{"formula": "Ca3Pd4Sn2", "sg": "C2/m", "case": "(010) surface, 6.8 Å film", "xc": "HISS", "remark": "doubtful", "mean density of states in a window of roughly ±0.2 eV centred on EF [states/eV per atom]": 0.485}
{"formula": "(110) orthorhombic Ni₃CoFe surface", "sg": "Cmcm", "case": "t_film = 13.8 Å", "xc": "DFT-LDA", "mean density of states in a window of roughly ±0.2 eV centred on EF [states/eV per atom]": 1.088, "spin polarization near EF [%]": -68.32, "highest spin magnetic moment among all atomic sites [μB]": 2.890}
{"formula": "Ni3AsS", "sg": "Pmc21", "case": "(010) surface, 12.9 Å film", "xc": "r2SCAN meta-GGA", "mean density of states in a window of roughly ±0.2 eV centred on EF [states/eV per atom]": 0.730}
{"formula": "(110) cubic PdRuLa₂ surface", "sg": "Fm-3m", "case": "t_film = 7.5 Å", "xc": "r²SCAN+SOC", "mean density of states in a window of roughly ±0.2 eV centred on EF [states/eV per atom]": 0.760}
{"formula": "MgTi4O8", "sg": "F-43m", "case": "(001) surface, 12.6 Å film", "xc": "HISS", "mean density of states in a window of roughly ±0.2 eV centred on EF [states/eV per atom]": 0.082}
{"formula": "Cu₃NiCo", "case": "(11-20) surface slab, approximately 7 Å thick, with Pt on the outermost Co sites", "xc": "r2SCAN meta-GGA", "mean density of states in a window of roughly ±0.2 eV centred on EF [states/eV per atom]": 0.571, "spin polarization near EF [%]": -33.70, "highest spin magnetic moment among all atomic sites [μB]": 1.931}
{"formula": "(110) tetragonal Ni₅Cr surface", "sg": "P4/mmm", "case": "t_film = 6.9 Å", "xc": "DFT (PBEsol)", "remark": "doubtful", "mean density of states in a window of roughly ±0.2 eV centred on EF [states/eV per atom]": 1.630, "spin polarization near EF [%]": -53.51, "highest spin magnetic moment among all atomic sites [μB]": 1.652}
{"formula": "LaIrAs2", "case": "(11-20) film, about 10 Å thick (on the ordered crystal's own axes), with Y for the outermost La", "xc": "DFT (PBEsol)", "mean density of states in a window of roughly ±0.2 eV centred on EF [states/eV per atom]": 0.485}
{"formula": "(001) orthorhombic Ga₂NiCa surface", "sg": "Cmcm", "case": "t_film = 17.2 Å", "xc": "HSE06 hybrid DFT", "mean density of states in a window of roughly ±0.2 eV centred on EF [states/eV per atom]": 0.390}
{"formula": "Ca2PtAs2", "sg": "C2/m", "xc": "r²SCAN+SOC", "mean density of states in a window of roughly ±0.2 eV centred on EF [states/eV per atom]": 0.287}
{"formula": "(110) tetragonal AlWTaTi surface", "sg": "P4mm", "case": "t_film = 11.5 Å", "xc": "WC", "mean density of states in a window of roughly ±0.2 eV centred on EF [states/eV per atom]": 0.789}
{"formula": "Ir5CuAl4", "sg": "P4/mmm", "xc": "DFT (PBEsol)", "mean density of states in a window of roughly ±0.2 eV centred on EF [states/eV per atom]": 0.281, "Hill shear modulus [GPa]": 129.3, "Hill-averaged Young's modulus [GPa]": 330.7, "C11 [GPa]": 402.1, "C12 [GPa]": 171.1, "C13 [GPa]": 177.8}